Simulation summary

rocksalt barium monoxide by r2SCAN -> ΔH_f -2.76 eV atom⁻¹ [expt.: formation enthalpy -559 kJ/mol (298 K)]
Mn8Ge (Cmcm) by r2SCAN -> ρ 6.43 g/cm³, E_coh per atom 3.34 eV atom⁻¹, total density of states (TDOS) at E_F 0.462 per eV per atom